Calculated properties

With PBEsol, we obtain for Ba₂SiGeTe₆ (No. 1) an energy relative to the composition-weighted average of BaSiTe₃ and BaGeTe₃ in their P1̄ forms of 1.501 meV/atom.